Calculated properties

In experiments on Li2PdF6 (Na2SnF6 type, P42/mnm), the density is 4.02 g/cm³ (X-ray). Within r2SCAN+rVV10, Li2PdF6 (P-31m) is found to have a theoretical density of 4.32 g/cm3, an E$_{compound}$ − E$_{competing}$ phases of 14 meV per atom and a cohesion energy of 3.75 eV/atom.
GePS (Cmcm) was studied in r2SCAN meta-GGA, where its theoretical density equals 3.12 g/cm3, its E$_{compound}$ − E$_{competing}$ phases equals 107 meV per atom and its cohesion energy equals 3.53 eV/atom.
Within r2SCAN meta-GGA, NaAgCl$_{2}$ (P4/mmm) is found to have a theoretical density of 3.88 g/cm3, an E$_{compound}$ − E$_{competing}$ phases of -1 meV per atom and a cohesion energy of 3.01 eV/atom.
Within DFT (PBEsol), LaPdSi (P-6m2) is found to have a theoretical density of 6.96 g/cm3 and a DOS(E$_{F}$) of 0.83 per eV per atom.
TiPdCu4 (F-43m) was studied in r2SCAN meta-GGA, where its theoretical density equals 8.89 g/cm3, its cohesion energy equals 4.27 eV/atom and its DOS(E$_{F}$) equals 0.328 per eV per atom.
Experimentally, Na2S2 (α, Na2O2 type, P-62m) has a density of 2.01 g/cm³. sodium disulfide (Na$_{2}$S$_{2}$) (P2$_{1}$/c) was studied in r2SCAN meta-GGA, where its theoretical density equals 1.90 g/cm3, its E$_{compound}$ − E$_{competing}$ phases equals 38 meV per atom and its cohesion energy equals 2.98 eV/atom.
2H-NaTaS$_{2}$ was studied in r2SCAN meta-GGA, where its theoretical density equals 6.33 g/cm3 and its cohesion energy equals 5.10 eV/atom.
NaLaGe (Pnma) was studied in r2SCAN meta-GGA, where its theoretical density equals 4.77 g/cm3, its E$_{compound}$ − E$_{competing}$ phases equals 86 meV per atom, its cohesion energy equals 3.54 eV/atom and its DOS(E$_{F}$) equals 0.03 per eV per atom.
Within r2SCAN meta-GGA, Na$_{3}$Li$_{4}$Mg$_{3}$Cl$_{13}$ (P6$_{3}$) is found to have a theoretical density of 1.87 g/cm3, an E$_{compound}$ − E$_{competing}$ phases of 65 meV per atom and a cohesion energy of 3.43 eV/atom.
Within r2SCAN meta-GGA, SrYSi$_{2}$ (Amm2) is found to have a theoretical density of 3.94 g/cm3, an E$_{compound}$ − E$_{competing}$ phases of 106 meV per atom, a cohesion energy of 4.43 eV/atom and a DOS(E$_{F}$) of 0.56 per eV per atom.
Tl$_{2}$CdSe$_{2}$ (I-42d) was studied in r2SCAN+rVV10, where its theoretical density equals 7.60 g/cm3, its E$_{compound}$ − E$_{competing}$ phases equals 70 meV per atom and its cohesion energy equals 2.76 eV/atom.
Ti$_{3}$SnC (Pm-3m) was studied in r2SCAN+rVV10, where its theoretical density equals 6.06 g/cm3, its E$_{compound}$ − E$_{competing}$ phases equals 62 meV per atom, its cohesion energy equals 5.86 eV/atom and its DOS(E$_{F}$) equals 0.71 per eV per atom.
K$_{3}$CuAu$_{2}$Bi$_{2}$ (C2/m) was studied in r2SCAN+rVV10, where its theoretical density equals 7.05 g/cm3, its E$_{compound}$ − E$_{competing}$ phases equals 50 meV per atom and its cohesion energy equals 2.79 eV/atom.
When SrSc2O4 (Pnma) is measured, the density is 4.59 g/cm³. Within r2SCAN meta-GGA, CaFe2O4-type strontium scandate is found to have a theoretical density of 4.60 g/cm3, an E$_{compound}$ − E$_{competing}$ phases of -42 meV per atom and a cohesion energy of 6.68 eV/atom.
PtTl$_{2}$Se (I4/mcm) was studied in r2SCAN+rVV10, where its theoretical density equals 11.19 g/cm3, its E$_{compound}$ − E$_{competing}$ phases equals 382 meV per atom, its cohesion energy equals 3.35 eV/atom and its DOS(E$_{F}$) equals 0.43 per eV per atom.
CaCuSb (P6$_{3}$/mmc) was studied in r2SCAN meta-GGA, where its theoretical density equals 5.34 g/cm3, its E$_{compound}$ − E$_{competing}$ phases equals -59 meV per atom and its cohesion energy equals 3.63 eV/atom.
Within r2SCAN meta-GGA, PaS (Fm-3m) is found to have a theoretical density of 10.40 g/cm3, an E$_{compound}$ − E$_{competing}$ phases of -83 meV per atom, a cohesion energy of 6.40 eV/atom and a DOS(E$_{F}$) of 1.92 per eV per atom.
Within r2SCAN+rVV10, NaMgSb (P4/nmm) is found to have a theoretical density of 3.46 g/cm3, an E$_{compound}$ − E$_{competing}$ phases of -121 meV per atom and a cohesion energy of 2.56 eV/atom.
Within r2SCAN meta-GGA, LiTi$_{2}$In$_{3}$ (P4/mmm) is found to have a theoretical density of 6.62 g/cm3, an E$_{compound}$ − E$_{competing}$ phases of 31 meV per atom, a cohesion energy of 3.29 eV/atom and a DOS(E$_{F}$) of 0.54 per eV per atom.
Tl2TiO3 (Cmcm) was studied in r2SCAN meta-GGA, where its theoretical density equals 6.97 g/cm3, its E$_{compound}$ − E$_{competing}$ phases equals -46 meV per atom and its cohesion energy equals 4.97 eV/atom.
Within r2SCAN meta-GGA, silver chromium diselenide (AgCrSe$_{2}$) (R3m) is found to have a theoretical density of 6.23 g/cm3, an E$_{compound}$ − E$_{competing}$ phases of -9 meV per atom and a cohesion energy of 3.43 eV/atom.
potassium tetrabromogallate (KGaBr$_{4}$) (Ama2) was studied in r2SCAN+rVV10, where its theoretical density equals 3.46 g/cm3, its E$_{compound}$ − E$_{competing}$ phases equals 5 meV per atom and its cohesion energy equals 2.99 eV/atom.
When LiN3 (C2/m) is measured, the density is 1.83 g/cm³ (298 K). Within r2SCAN meta-GGA, lithium azide (LiN$_{3}$) (P6/mmm) is found to have a theoretical density of 1.41 g/cm3, an E$_{compound}$ − E$_{competing}$ phases of -6 meV per atom, a cohesion energy of 4.15 eV/atom and a DOS(E$_{F}$) of 0.38 per eV per atom.
Within DFT (PBEsol), NaCaP (Pmc2$_{1}$) is found to have a theoretical density of 2.26 g/cm3.